Calculated properties

Q: What does transition-state theory on optB88-vdW//r²SCAN+rVV10 give for tetrakis(dimethylamido)hafnium adsorbed on a full inhibitor layer of 1-hexyne (bound by BuCCH + OH* → C6H9* + H2O; 5.0 per nm²), less one molecule per cell, on amorphous HfO2 with 6.7×10¹⁴ OH/cm² (surface cell area 1.19 nm²) (remark: not checked against measurements; one patch of a glass that a learned potential made; with estimated vibrations)?
A: The Arrhenius Ea for molecular desorption at 250 °C is 1.02 eV, the log10(k_des/s⁻¹) for molecular desorption at 150 °C is 6.9, the log10(k_des/s⁻¹) for molecular desorption at 250 °C is 9.2 and the log10(k_des/s⁻¹) for molecular desorption at 350 °C is 10.8.

Q: What does transition-state theory on r²SCAN+rVV10 give for Mo(CO)6 adsorbed on a full inhibitor layer of diethyl sulfide (bound by Et2S → C2H5S* + C2H5*; 2.6 per nm²), less one molecule per cell, on clean Mo(110) surface (surface cell area 1.54 nm²) (remark: not checked against measurements; the adsorbed molecule has taken so much charge that it has all but reacted; the inhibitors move aside, over an unknown barrier; the reference layer relaxed to a lower form; with estimated vibrations)?
A: The Arrhenius Ea for molecular desorption at 250 °C is 4.24 eV, the log10 of the desorption prefactor of the molecularly adsorbed species in s⁻¹ at 250 °C is 20.5, the log10(k_des/s⁻¹) for molecular desorption at 150 °C is -30.0, the log10(k_des/s⁻¹) for molecular desorption at 250 °C is -20.3 and the log10(k_des/s⁻¹) for molecular desorption at 350 °C is -13.8.

Q: What does transition-state theory on optB88-vdW//r²SCAN+rVV10 give for HfCl4 adsorbed on a full inhibitor layer of pinacolborane (bound by HBpin → BC6H12O2* + ½ H2; 2.7 per nm²), less one molecule per cell, on clean Cu(111) surface (surface cell area 1.48 nm²) (remark: not checked against measurements; the inhibitors move aside, over an unknown barrier; with estimated vibrations)?
A: The Arrhenius Ea for molecular desorption at 250 °C is 1.25 eV, the log10(k_des/s⁻¹) for molecular desorption at 150 °C is 1.9, the log10(k_des/s⁻¹) for molecular desorption at 250 °C is 4.8 and the log10(k_des/s⁻¹) for molecular desorption at 350 °C is 6.7.

Q: What does transition-state theory on r²SCAN+rVV10 give for bis(ethylbenzene)molybdenum adsorbed on low-cristobalite SiO2(101) carrying 4.9 single (non-geminal) silanols per nm² (surface cell area 1.63 nm²) (remark: not checked against measurements)?
A: The Arrhenius Ea for molecular desorption at 250 °C is 0.88 eV, the log10 of the desorption prefactor of the molecularly adsorbed species in s⁻¹ at 250 °C is 17.9, the log10(k_des/s⁻¹) for molecular desorption at 150 °C is 7.4, the log10(k_des/s⁻¹) for molecular desorption at 250 °C is 9.5, the log10(k_des/s⁻¹) for molecular desorption at 350 °C is 10.8 and the log10(k_des/s⁻¹) for molecular desorption at 450 °C is 11.7.

Task: estimate the transition-state theory on optB88-vdW//r²SCAN+rVV10 result for tetrakis(tert-butoxo)hafnium adsorbed on H/O/TiN(111) with a full O layer on the next-layer N sites and an H:O ratio of 1:3, H sitting on O (surface cell area 1.62 nm²) (remark: not checked against measurements; a lower, reacted state exists).
Answer: Arrhenius Ea for molecular desorption at 250 °C 1.74 eV, log10(k_des/s⁻¹) for molecular desorption at 150 °C 5.6, log10(k_des/s⁻¹) for molecular desorption at 250 °C 9.5 and log10(k_des/s⁻¹) for molecular desorption at 350 °C 12.2

Q: What does transition-state theory on r²SCAN+rVV10 give for (cyclopentadienyl)tris(dimethylamido)hafnium adsorbed on a full inhibitor layer of benzenethiol (bound by PhSH → C6H5S* + ½ H2; 1.9 per nm²), less one molecule per cell, on clean Ru(0001) surface (surface cell area 1.57 nm²) (remark: not checked against measurements; the inhibitors move aside, over an unknown barrier; with estimated vibrations)?
A: The Arrhenius Ea for molecular desorption at 250 °C is 2.30 eV, the log10 of the desorption prefactor of the molecularly adsorbed species in s⁻¹ at 250 °C is 23.9, the log10(k_des/s⁻¹) for molecular desorption at 150 °C is -3.6, the log10(k_des/s⁻¹) for molecular desorption at 250 °C is 1.7 and the log10(k_des/s⁻¹) for molecular desorption at 350 °C is 5.2.

Task: estimate the transition-state theory on optB88-vdW//r²SCAN+rVV10 result for HfCl4 adsorbed on a full inhibitor layer of aniline (bound by aniline → C6H6N* + ½ H2; 3.5 per nm²), less one molecule per cell, on W(110), with half a layer of O in threefold hollows (2×1) (1.70 nm² cell) (remark: not checked against measurements; the inhibitors move aside, over an unknown barrier; with estimated vibrations).
Answer: Arrhenius Ea for molecular desorption at 250 °C 0.77 eV, log10(k_des/s⁻¹) for molecular desorption at 150 °C 8.0, log10(k_des/s⁻¹) for molecular desorption at 250 °C 9.8 and log10(k_des/s⁻¹) for molecular desorption at 350 °C 11.0

Q: What does transition-state theory on ωB97M-V//r²SCAN+rVV10 give for tetrakis(ethylmethylamido)hafnium adsorbed on H-terminated Si0.5Ge0.5(100)-(2×1) (one H per dimer atom) (surface cell area 1.22 nm²) (remark: not checked against measurements; crowded by its periodic images; one random arrangement of the alloy)?
A: The Arrhenius Ea for molecular desorption at 250 °C is 0.92 eV, the log10(k_des/s⁻¹) for molecular desorption at 150 °C is 8.5, the log10(k_des/s⁻¹) for molecular desorption at 250 °C is 10.6, the log10(k_des/s⁻¹) for molecular desorption at 350 °C is 12.0 and the log10(k_des/s⁻¹) for molecular desorption at 450 °C is 13.0.